First-principles data

AM05 gives Sc₂InAlN₄ (R3m) an effective mass of electrons of 0.43 m₀.
HSE06+D3(BJ) gives Ca₂PbBr₆ (C2/m) (remark: doubtful) an effective mass of electrons of 0.79 m₀.
BEEF-vdW gives TlInZnSiTe4 (I222) an effective mass of electrons of 0.43 m₀.
hybrid DFT (HSE06) gives GaAl₄As₃Sb₂ (R3m) an effective mass of electrons of 0.12 m₀.
r2SCAN-L predicts that KAgPtF₆ (P312) (remark: doubtful) has an effective mass of electrons of 4.94 m₀.
MS2 predicts that BiGaO₃ (Cm) has an effective mass of electrons of 0.38 m₀.
DFT-LDA predicts that Li₂ZrSe₃ (C2/m) has an effective mass of electrons of 0.52 m₀.
r2SCAN+rVV10 gives Pb₃TeO₄I₂ (Amm2) an effective mass of electrons of 0.39 m₀.
r2SCAN+D3(BJ)-ATM predicts that NaBiHf2O6 (R3) has an effective mass of electrons of 0.58 m₀.
TM gives InGa₅P₅As (P3m1) an effective mass of electrons of 0.19 m₀.
DFT (PBEsol) predicts that NaHgSbO₄ (I-4) has an effective mass of electrons of 0.39 m₀.
DFT-LDA gives GaVO₄ (Cmcm) (remark: doubtful) an effective mass of electrons of 3.23 m₀.
HSE06+D3(BJ) gives InGaTeS₂ (Cmc2₁) an effective mass of electrons of 0.20 m₀.
DFT (r2SCAN) predicts that Zn4S2SeTe (Amm2) has an effective mass of electrons of 0.16 m₀.
AM05 predicts that Ba₂MgSeO₆ (Fm-3m) has an effective mass of electrons of 0.29 m₀.
DFT (PBEsol) predicts that Ga₂Al₅InN₈ (Pm) has an effective mass of electrons of 0.25 m₀.
rev-vdW-DF2 gives MgTlInSnS4 (I222) an effective mass of electrons of 0.34 m₀.
SG4 gives CsRb₂LiF₄ (Imm2) an effective mass of electrons of 0.49 m₀.
DFT (r2SCAN) predicts that Ba₄Pb₂BiAsSb₂ (Pm) has an effective mass of electrons of 0.24 m₀.
DFT (PBEsol) gives HfPtSn₂S₈ (C2/m) (remark: doubtful) an effective mass of electrons of 0.39 m₀.
DFT (r2SCAN) gives Ba₂RhVO₆ (Fm-3m) (remark: doubtful) an effective mass of electrons of 0.32 m₀.
DFT (r2SCAN) gives MgCdHg₂S₄ (Pm) an effective mass of electrons of 0.14 m₀.
r2SCAN+rVV10 gives AlPGeS (P3m1) an effective mass of electrons of 0.49 m₀.
TASK predicts that InGa₂SbAs₂ (Imm2) has an effective mass of electrons of 0.04 m₀.
LAK predicts that K₂PbZnF₆ (Fm-3m) has an effective mass of electrons of 0.75 m₀.
DFT (r2SCAN) predicts that Hg₂Zn₃S₄Se (I-4m2) has an effective mass of electrons of 0.11 m₀.
DFT (PBEsol) predicts that Sc2GaAlN4 (P3m1) has an effective mass of electrons of 0.29 m₀.
DFT (PBEsol) predicts that TlPF₄ (C2) has an effective mass of electrons of 1.34 m₀.
DFT (PBEsol) predicts that Mg₂Zn₃HgO₆ (C2) has an effective mass of electrons of 0.20 m₀.
PBEsol+U gives H₄CuO₂Br₂ (C2/m) (remark: not the ground state; doubtful) an effective mass of electrons of 1.74 m₀.
TASK gives NaPS2 (Cc) an effective mass of electrons of 0.93 m₀.
hybrid DFT (HSE06) gives InAl₃As₂Sb₂ (R3m) an effective mass of electrons of 0.09 m₀.